## orthorhombic RuAsP (Pmn2_1, #31)
r2SCAN results
high-frequency edge of the phonon DOS: 466 cm⁻¹
ωLO,max at Γ: 466 cm⁻¹
DOS-weighted average phonon frequency ωav: 258 cm⁻¹
TD derived from the average phonon frequency: 495 K
largest gap in the phonon spectrum: 0 cm⁻¹
E_ZPE: 47.9 meV/atom